{"formula": "Ir₂RhMg₃Y₂La", "sg": "No. 38", "xc": "r2SCAN", "La-5d N(EF) per eV per La atom": 0.80, "La-4f N(EF) per eV per La atom": 0.095, "Y-4d N(EF) per eV per Y atom": 0.70, "Rh-4d N(EF) per eV per Rh atom": 0.24, "Ir-5d N(EF) per eV per Ir atom": 0.32}
{"formula": "NbTi₄B₆", "sg": "No. 65", "xc": "r2SCAN", "Ti-3d N(EF) per eV per Ti atom": 0.86, "Nb-4d N(EF) per eV per Nb atom": 0.53, "B-2p N(EF) per eV per B atom": 0.083}
{"formula": "Sc5Ni2Ge", "sg": "I4/mcm", "xc": "r2SCAN", "Sc-3d N(EF) per eV per Sc atom": 1.09, "Ni-3d N(EF) per eV per Ni atom": 0.32, "Ge-4s N(EF) per eV per Ge atom": 0.010, "Ge-4p N(EF) per eV per Ge atom": 0.22}
{"formula": "FeCrVNb", "sg": "No. 216", "xc": "r2SCAN", "Nb-4d N(EF) per eV per Nb atom": 0.68, "V-3d N(EF) per eV per V atom": 0.63, "Cr-3d N(EF) per eV per Cr atom": 0.58, "Fe-3d N(EF) per eV per Fe atom": 0.55}
{"formula": "Ag₃IrSc₄", "sg": "No. 166", "xc": "r2SCAN", "Sc-3d N(EF) per eV per Sc atom": 0.89, "Ir-5d N(EF) per eV per Ir atom": 0.22, "Ag-4d N(EF) per eV per Ag atom": 0.084}
{"formula": "CaMgNi", "sg": "P-62m", "xc": "r2SCAN", "Ca-3d N(EF) per eV per Ca atom": 0.27, "Ni-3d N(EF) per eV per Ni atom": 0.33}
{"formula": "Pd₅Ni₂La₅", "sg": "No. 12", "xc": "r2SCAN", "La-5d N(EF) per eV per La atom": 0.84, "La-4f N(EF) per eV per La atom": 0.075, "Ni-3d N(EF) per eV per Ni atom": 0.52, "Pd-4d N(EF) per eV per Pd atom": 0.15}
{"formula": "InCo₄Hf₅", "sg": "No. 123", "xc": "r2SCAN", "Hf-5d N(EF) per eV per Hf atom": 0.63, "Co-3d N(EF) per eV per Co atom": 0.22, "In-5s N(EF) per eV per In atom": 0.011, "In-5p N(EF) per eV per In atom": 0.29}
{"formula": "CuIr₄B₃", "sg": "No. 47", "xc": "r2SCAN", "Ir-5d N(EF) per eV per Ir atom": 0.45, "Cu-3d N(EF) per eV per Cu atom": 0.19, "B-2p N(EF) per eV per B atom": 0.090}
{"formula": "CuTiSi₂", "sg": "No. 129", "xc": "r2SCAN", "Ti-3d N(EF) per eV per Ti atom": 1.08, "Cu-3d N(EF) per eV per Cu atom": 0.15, "Si-3p N(EF) per eV per Si atom": 0.24}
{"formula": "Ti2VIr2CuAl2", "sg": "P-4m2", "xc": "r2SCAN", "Ti-3d N(EF) per eV per Ti atom": 0.30, "V-3d N(EF) per eV per V atom": 0.22, "Ir-5d N(EF) per eV per Ir atom": 0.18, "Cu-3d N(EF) per eV per Cu atom": 0.15, "Al-3p N(EF) per eV per Al atom": 0.15}
{"formula": "Pt₆VTa", "sg": "No. 123", "xc": "r2SCAN", "Ta-5d N(EF) per eV per Ta atom": 0.25, "V-3d N(EF) per eV per V atom": 1.02, "Pt-5d N(EF) per eV per Pt atom": 0.18}
{"formula": "ZnAg₂Mg₂", "sg": "No. 12", "xc": "r2SCAN", "Ag-4d N(EF) per eV per Ag atom": 0.029, "Zn-3d N(EF) per eV per Zn atom": 0.004}
{"formula": "In₅Zr₆Hf", "sg": "No. 10", "xc": "r2SCAN", "Hf-5d N(EF) per eV per Hf atom": 1.08, "Zr-4d N(EF) per eV per Zr atom": 1.07, "In-5s N(EF) per eV per In atom": 0.020, "In-5p N(EF) per eV per In atom": 0.30}
{"formula": "Zn₂₂Co₃", "sg": "No. 12", "xc": "r2SCAN", "Co-3d N(EF) per eV per Co atom": 1.25, "Zn-3d N(EF) per eV per Zn atom": 0.007}
{"formula": "Y₃SeS₂", "sg": "No. 71", "xc": "r2SCAN", "Y-4d N(EF) per eV per Y atom": 0.75, "Se-4p N(EF) per eV per Se atom": 0.078, "S-3p N(EF) per eV per S atom": 0.074}